{"compound": "ordered Pd3Cd0.5Zn0.5", "space_group": "P4/mmm", "method": "r2SCAN", "shear modulus [GPa]": 43, "Young's modulus [GPa]": 119}
{"compound": "Yb2PI", "space_group": "R-3m", "method": "r2SCAN", "shear modulus [GPa]": 29.7, "Young's modulus [GPa]": 71}
{"compound": "AlTa3O8", "space_group": "Cmmm", "method": "r2SCAN", "shear modulus [GPa]": 129, "Young's modulus [GPa]": 334}
{"compound": "rhombohedral NbKO3", "method": "r2SCAN", "shear modulus [GPa]": 40, "Young's modulus [GPa]": 109}
{"compound": "SnNi2Lu2", "space_group": "P4/mbm", "method": "r2SCAN", "shear modulus [GPa]": 43, "Young's modulus [GPa]": 113}
{"compound": "Hf2CuN2", "space_group": "I4/mmm", "system": "non-spin-polarized", "method": "r2SCAN", "shear modulus [GPa]": 144, "Young's modulus [GPa]": 357}
{"compound": "Ba3Si2As4", "space_group": "C2/c", "method": "r²SCAN+rVV10", "shear modulus [GPa]": 26, "Young's modulus [GPa]": 64}
{"compound": "rock-salt ZrP", "system": "non-spin-polarized", "method": "r2SCAN", "shear modulus [GPa]": 84, "Young's modulus [GPa]": 210}
{"compound": "güggenite (MgCu2O3)", "method": "PBE", "shear modulus [GPa]": 52, "Young's modulus [GPa]": 132}
{"compound": "AlBe2NaO4", "space_group": "P-3m1", "method": "r2SCAN", "shear modulus [GPa]": 133, "Young's modulus [GPa]": 319}
{"compound": "InClF2", "space_group": "P4_2/mnm", "method": "r²SCAN+rVV10", "shear modulus [GPa]": 23, "Young's modulus [GPa]": 58}
{"compound": "OsPrSi3", "space_group": "I4mm", "method": "PBE", "shear modulus [GPa]": 64.7, "Young's modulus [GPa]": 165}